r2SCAN meta-GGA run on Mg₂Ni₃P [P6₃/mmc] finished: nearest neighbours (Ni–P) = 2.30 Å, nearest neighbours (Mg–Ni) = 2.66 Å
r2SCAN meta-GGA run on CsLaSiO₄ [P2₁/m] finished: field gradient Vzz (Cs) = 7.14 ×10²¹ V/m², field gradient's asymmetry (Cs) = 0.02, quadrupole coupling size (Cs) = 0.592 MHz, highest NQR line (Cs) = 0.127 MHz, field gradient Vzz (La) = 11.1 ×10²¹ V/m², field gradient's asymmetry (La) = 0.95
r²SCAN+rVV10 run on NiH4I2O10·6H2O [P21/c] finished: field gradient Vzz (Ni) = 1.43 ×10²¹ V/m², field gradient's asymmetry (Ni) = 0.28, quadrupole coupling size (Ni) = 5.59 MHz, highest NQR line (Ni) = 2.83 MHz, field gradient Vzz (I) = -10.9 ×10²¹ V/m², field gradient's asymmetry (I) = 0.68
r2SCAN meta-GGA run on Sc4CoPt2 [R-3m] finished: electrons per atom (filled shells, Sc 3d) = 1.8, band centre from the Fermi level (filled shells, Sc 3d) = -2.20 eV, electrons per atom (filled shells, Co 3d) = 7.9, band centre from the Fermi level (filled shells, Co 3d) = -1.80 eV, electrons per atom (filled shells, Pt 5d) = 8.9, band centre from the Fermi level (filled shells, Pt 5d) = -4.07 eV
r2SCAN meta-GGA run on La₂MnIr₄Ge₃ [P4̄m2] finished: nearest neighbours (Ir–Ge) = 2.50 Å, nearest neighbours (Mn–Ir) = 2.53 Å, nearest neighbours (La–Ir) = 3.23 Å
r²SCAN+rVV10 run on Cs₃LaAc₂S₆ [C2/m] finished: electron mass (along b) = 0.54 m_e, electron mass (at 7° from a) = 0.55 m_e, electron mass (at 7° from the normal to the ab plane) = 0.59 m_e
r2SCAN meta-GGA run on Mn₂Pd₈As [P4/mmm] finished: nearest neighbours (Pd–As) = 2.48 Å, nearest neighbours (Mn–Pd) = 2.74 Å, nearest neighbours (Pd–Pd) = 2.76 Å
r2SCAN meta-GGA run on Y₆PtCu₅ [Cmmm] finished: absorption of a small sphere in water (400 to 700 nm) = 30 μm²/μm³, absorption of a small sphere in water (700 to 1350 nm) = 6.2 μm²/μm³
r2SCAN meta-GGA run on BaRhNbO₆ [C2] finished: gap slope with pressure = -5.9 meV/GPa, theoretical gap slope with log volume = 0.42 eV, theoretical least direct gap slope with log volume = 0.17 eV, log moment slope with log volume = 0.10, hydrostatic bulk modulus = 71.5 GPa
r2SCAN meta-GGA run on Sr₂MnAlS₅ [P1] finished: elastic constant (C45) = 0.0 GPa, elastic constant (C46) = 2.7 GPa, elastic constant (C56) = 0.0 GPa
r2SCAN meta-GGA run on MgPd2P [Pnma] finished: unscreened plasma energy of free electrons = 2.55 eV, least unscreened plasma energy over polarisations = 1.96 eV, lowest plasmon = 17.98 eV, sunlight absorbed by an opaque piece = 49 %, daylight through a 10 nm film = 29 %, width of hyperbolic range = 0.00 eV
r2SCAN meta-GGA run on SrInIrO₆ [P3̄1c] finished: magnetisation = 0.18 T, spin polarisation at Fermi level = 98 %